DFT results

Task: estimate the r²SCAN result for BaIrSbO6(11-20) surface (P312) (film thickness 5.3 Å).
Answer: net spin moment 0.00 μB/atom

Q: What does r²SCAN give for K2V2HF3Cl4 (Fmmm)?
A: The net spin moment is 0.33 μB/atom.

Q: What does GGA-PBEsol give for BaCoSeSO8 (Cm)?
A: The net spin moment is 0.25 μB/atom.

Q: What does HSEsol give for Ru4CoAu4 (I4/mmm)?
A: The net spin moment is 0.77 μB/atom.

Q: What does r²SCAN give for CsMnBr3(10-10) surface (P63/mmc) (film thickness 19.6 Å) (remark: not the ground state)?
A: The net spin moment is 1.00 μB/atom.

Task: estimate the GGA-PBEsol result for the (100) surface of TbNi2Ge2 (I4/mmm) (8.0 Å film).
Answer: net spin moment 1.19 μB/atom

Task: estimate the GGA-PBEsol result for V2Co2Au(1 0 0) surface (P4/mbm) (film thickness 6.8 Å).
Answer: net spin moment 0.29 μB/atom

Q: What does r²SCAN give for Co5Pt6Cu(0 1 0) surface (Cmmm) (film thickness 11.4 Å)?
A: The net spin moment is 1.06 μB/atom.

Task: estimate the HSE result for BaCoTe2O8 (C2/m).
Answer: net spin moment 0.25 μB/atom

Task: estimate the r²SCAN result for the (110) surface of ScZrRuFe (F-43m) (4.5 Å film).
Answer: net spin moment 0.49 μB/atom

Q: What does SCAN+rVV10 give for a (001) film of Pd4Ni (slab thickness ca. 9 Å, Miller indices {100} in the underlying cubic lattice, Au substitution at the outermost Pd positions)?
A: The net spin moment is 0.31 μB/atom.

Task: estimate the GGA-PBEsol result for YMnFeGe2(1 0 0) surface (I-4m2) (film thickness 7.8 Å).
Answer: net spin moment 0.66 μB/atom

Task: estimate the LAK result for Fe3Ni3Pd2 (Cmmm).
Answer: net spin moment 1.51 μB/atom

Q: What does HSE give for CaCu3Ge4O12 (Im-3)?
A: The net spin moment is 0.15 μB/atom.

Task: estimate the r²SCAN result for Nb2Co7(0 0 1) surface (C2/m) (film thickness 11.7 Å) (remark: doubtful).
Answer: net spin moment 1.07 μB/atom

Q: What does TM give for Sc3Zr3MnSb2 (P-62m)?
A: The net spin moment is 0.21 μB/atom.

Q: What does SOGGA give for CeIr2Sn2 (P4/nmm)?
A: The net spin moment is 0.14 μB/atom.

Q: What does r²SCAN give for Mn3Fe3Ni4 (P4/mmm)?
A: The net spin moment is 1.97 μB/atom.

Q: What does HSE give for a (111) film of Mn8N (thickness of about 8 Å, with substitution of the outermost Mn by Fe)?
A: The net spin moment is 2.70 μB/atom.

Q: What does HSE give for Zn2VO4(1 0 0) surface (C2/m) (film thickness 5.1 Å)?
A: The net spin moment is 0.14 μB/atom.

Q: What does GGA-PBEsol give for NaPrTiO4(1 0 0) surface (P4/nmm) (film thickness 9.3 Å)?
A: The net spin moment is 0.29 μB/atom.

Q: What does GGA-PBEsol give for TiFeSi(0 1 0) surface (Pnma) (film thickness 9.7 Å)?
A: The net spin moment is 0.16 μB/atom.

Task: estimate the GGA-PBEsol result for MgVN2(11-20) surface (R-3m) (film thickness 8.7 Å).
Answer: net spin moment 0.01 μB/atom

Task: estimate the GGA-PBEsol result for a (001) film of MnNi2 (about 11 Å thick ({100} on the underlying cubic axes), with Fe for the outermost Mn).
Answer: net spin moment 1.45 μB/atom